ClF5Fr2GaNa (I4mm) by HSE06 (remark: doubtful: it includes the strain energy of another functional's geometry) => excess enthalpy over a mechanical mixture of Fm-3m Fr2NaGaF6 and Fm-3m Fr2NaGaCl6 39.94 meV atom⁻¹